Simulation summary

## isolated slab with 8 metal-atom layers built from bulk ferroelectric Pca21 HfO2 in the (010) orientation, bare slab, in-plane cell relaxed, areas taken before relaxation, polar axis [001]
r2SCAN+rVV10 results
remark: not checked against measurements
mean Bader charge of the cations in cation layer 1, counted inward from the surface and averaged over the two faces: 2.57 e
mean Bader charge of the cations in cation layer 2, counted inward from the surface and averaged over the two faces: 2.65 e
mean Bader charge of the cations in cation layer 3, counted inward from the surface and averaged over the two faces: 2.66 e
mean Bader charge of the cations in cation layer 4, counted inward from the surface and averaged over the two faces: 2.66 e